Computed values

Crystal; Symmetry; System; Theory; Remark; Electron affinity [eV]; observed
orthorhombic Al2In3P4As(010) surface; Imm2; thickness t = 8.1 Å; HSE06; -; 3.90; -
wurtsalt ZnZrN2; P3m1; (11-20) surface, 9.8 Å film; SCAN+rVV10; -; 2.02; -
monoclinic In2B2As3Sb(010) surface; Cm; thickness t = 5.6 Å; HSE06; doubtful; 4.76; -
monoclinic HfO2(001) surface; C2/m; thickness t = 8.1 Å; TM; -; 3.83; HfO2 (phase not stated): electron affinity 2.5 eV
rhombohedral BiTlLiCs(11-20) surface; R3m; thickness t = 4.9 Å; BEEF-vdW; -; 2.56; -
trigonal TlBaAs(11-20) surface; P3m1; thickness t = 6.9 Å; r2SCAN; -; 2.50; -
orthorhombic VK2Cl3F(010) surface; Immm; thickness t = 4.9 Å; HSE12s; not the ground state; 1.40; -
triclinic CsGeTaS5(100) surface; P-1; thickness t = 13.2 Å; LDA; -; 4.05; -
monoclinic Tl5Br4I(110) surface; C2/m; thickness t = 8.9 Å; HSEsol; -; 2.56; -
KTlCu2Cl4; I222; (010) surface, 18.4 Å film; HSE06; -; 2.72; -
monoclinic ZnHgCdSe3(010) surface; Cm; thickness t = 6.3 Å; LDA; -; 4.22; -
tetragonal VMg4O5(001) surface; I4/m; thickness t = 8.5 Å; rMS-RPBEl; not the ground state; 1.31; -
Th2S2SeH2; R-3m; sheet, 3 layers; HSE06+D3(BJ); -; 4.24; -
rhombohedral Y2MgGeO6(11-20) surface; R-3; thickness t = 5.4 Å; HISS; -; 2.20; -
SrAu2SnS4; I222; (100) surface, 16.2 Å film; HSE06; -; 4.16; -
tetragonal AgLaOSe(100) surface; P4/nmm; thickness t = 4.1 Å; LDA; -; 3.69; -
YSbS3; P21/m; (010) surface, 10.1 Å film; HISS; -; 3.27; -
monoclinic CdK2SbH(100) surface; P2_1/m; thickness t = 14.1 Å; LDA; -; 0.87; -
Mo4WS4Se6; -; two-dimensional structure; HSE06; doubtful; 4.08; -
tetragonal TaLaO4(001) surface; I4_1/a; thickness t = 8.6 Å; PBEsol; -; 2.59; -
monoclinic Ag2SiTe3(010) surface; Cc; thickness t = 19.9 Å; HSE06; -; 4.11; -
orthorhombic Sn4AuRb3(100) surface; Pmmn; thickness t = 10.6 Å; r²SCAN+D3(BJ); -; 2.89; -
tetragonal Sc2Sr2BaO6(101) surface; I4/mmm; thickness t = 4.0 Å; HSE06; -; 1.37; -
Sr2MnTeO6; I4/m; (100) surface, 11.2 Å film; r²SCAN+rVV10; not the ground state; 4.67; -
tetragonal ZnLaPO(100) surface; P4/nmm; thickness t = 10.0 Å; N12-SX; -; 2.36; -
trigonal SnHgS(11-20) surface; P3m1; thickness t = 7.9 Å; r2SCAN; -; 3.61; -
monoclinic Bi2Ba5O2(110) surface; C2/m; thickness t = 10.3 Å; HSE06; -; 2.58; -
monoclinic NiY2Ge(010) surface; P2_1/m; thickness t = 4.1 Å; r2SCAN; -; 2.86; -
trigonal SnHf2S6; P-31m; two-dimensional structure, 3-layer; optB88-vdW; -; 6.18; -
Cu2HfSe3; P21/m; sheet, 2 layers; rVV10; -; 4.54; -
Hf2ZrCoCu2Al3; Amm2; (110) surface, 3.7 Å film; HSE06; -; 3.80; -
monoclinic Ni5O8(100) surface; C2/m; thickness t = 9.0 Å; r2SCAN; not the ground state; 5.01; -